Computed values

Task: estimate the r2SCAN+rVV10 result for a bilayer of ZrSSe (S-Zr-Se from the bottom) on ZrSSe (Se-Zr-S from the bottom) in AcB BaC stacking (site letters run upward through the stack, cations lowercase and anions uppercase) (remark: not checked against measurements).
Answer: E_rel (reference: AcB CbA stacking) 53.20 meV per unit cell and interlayer distance between facing atomic planes 3.564 Å